Computed values

Compound  Case  Method  on-site IFC along the stiffest principal axis (rest of the lattice fixed) [eV/Å²]  on-site force constant along the intermediate principal axis (all other atoms fixed) [eV/Å²]  on-site IFC (softest axis, other atoms fixed) [eV/Å²]  Harmonic zero-point energy difference (H minus D) [meV]
c-boron nitride  pair made of a magnesium atom occupying a boron lattice site and the hydrogen interstitial (Mg$_{\mathrm{B}}$–H$_{\mathrm{i}}$), charge -2, Cs symmetry, atom: the defect's H, with 1 B and 1 Mg as neighbours  DFT (r2SCAN)  28.6  16.5  10.9  118